Calculated properties

## tetragonal FeV8 (I4/mmm, No. 139)
r2SCAN meta-GGA results
volume dependence of the magnetic moment, ∂ln m/∂ln V: 5.86
modulus of hydrostatic compression: 170 GPa

## Li3Pd4Sb (I4/mmm)
r2SCAN meta-GGA results
Im ε_inter at ħω = 3 eV: 9.1
Im ε_inter at ħω = 5 eV: 4.0

## Tb2ReB6 (Pbam)
r2SCAN meta-GGA results
reflectance (λ = 450 nm): 41 %
reflectance (λ = 550 nm): 42 %
reflectance (λ = 633 nm): 40 %
reflectance (λ = 650 nm): 41 %

## monoclinic Al10O19Si2 (Pm, No. 6)
r2SCAN meta-GGA results
Al 3p orbital occupancy per atom: 0.7
occupied Al 3p band centre relative to the VBM: -3.94 eV
Si 3p orbital occupancy per atom: 0.9
occupied Si 3p band centre relative to the VBM: -5.83 eV
O 2p orbital occupancy per atom: 5.2
occupied O 2p band centre relative to the VBM: -3.14 eV

## orthorhombic CoDySn (Pnma, No. 62)
r2SCAN meta-GGA results
Dy 5d PDOS at EF (states/eV/Dy atom): 0.54
Co 3d PDOS at EF (states/eV/Co atom): 0.69
Sn 5s PDOS at EF (states/eV/Sn atom): 0.010
Sn 5p PDOS at EF (states/eV/Sn atom): 0.18

## tetragonal InLa6Sc (P4/mmm, No. 123)
r2SCAN meta-GGA results
modulus of elasticity in shear: 18.7 GPa
Young's modulus E: 46.9 GPa
Poisson's ratio σ: 0.25
mass density: 6.10 g/cm3
modulus of hydrostatic compression: 31.3 GPa
universal elastic anisotropy (AU): 0.30

## YGaGe (I41md)
r2SCAN meta-GGA results
electric field gradient (EFG) Vzz at yttrium nuclei: 0.72 ×10²¹ V/m²
asymmetry parameter of the electric field gradient at Y: 0.81
electric field gradient (EFG) Vzz at gallium nuclei: -2.65 ×10²¹ V/m²
asymmetry parameter of the electric field gradient at Ga: 0.30
absolute value of eQV_zz/h at the gallium nucleus: 11.0 MHz
highest pure quadrupole resonance frequency of gallium: 5.57 MHz

## monoclinic sulfurous oxychloride (P21/c, No. 14)
HSE06 hybrid DFT results
calculated band gap: 4.8 eV

## orthorhombic FeFr2S2 (Ibam, No. 72)
r2SCAN+rVV10 results
Fe atomic magnetic moment μ(Fe): 3.33 μB
S atomic magnetic moment μ(S): 0.13 μB

## orthorhombic Rh5Sb2Y (Immm, No. 71)
r2SCAN meta-GGA results
Sb 5p orbital occupancy per atom: 3.2
EF-referenced center of mass of the occupied Sb 5p partial DOS: -4.49 eV

## monoclinic F8SbY (P21/m, No. 11)
r2SCAN meta-GGA results
electric field gradient (EFG) Vzz at yttrium nuclei: 8.32 ×10²¹ V/m²
asymmetry parameter of the electric field gradient at Y: 0.88
electric field gradient (EFG) Vzz at antimony nuclei: -6.61 ×10²¹ V/m²
asymmetry parameter of the electric field gradient at Sb: 0.36
absolute value of eQV_zz/h at the antimony nucleus: 86.8 MHz
highest pure quadrupole resonance frequency of antimony: 25.4 MHz

## KTl2UBr6 (R3)
r2SCAN+U results
in-plane (ab) electron effective mass: 3.1 m₀
electron effective mass along c: 1.9 m₀